Simulation summary

| compound | case | functional | remark | result |
|---|---|---|---|---|
| low-density a-InGaZnO<sub>4</sub> (ρ = 5.24 g/cm³) | O atom (bonded to 1 In, 1 Ga and 1 Zn; to 2 In, 1 Ga and 1 Zn without the defect; 2.91 Å from the defect) at interstitial H (charge -1; as H on metal; nearest metals Ga at 1.6 Å, Ga at 2.5 Å, In at 2.7 Å, Ga at 3.2 Å and Ga at 3.8 Å) | r2SCAN meta-GGA | such values missed their lab check; a learned potential made the glass; usually not the lowest form at this charge | ¹⁷O quadrupole coupling C_Q (eQV_zz/h) -3.21 MHz; η<sub>Q</sub> 0.58 |
| amorphous In-Ga-Zn-O (In:Ga:Zn = 1:3:2) | O atom (bonded to 2 Ga and 1 Zn at 1.83 to 1.96 Å) (the lower in coupling of 2 such), defect-free, quenched sample 7 | LAK on r2SCAN geometries | such values missed their lab check; a learned potential made the glass | ¹⁷O quadrupole coupling C_Q (eQV_zz/h) 4.26 MHz |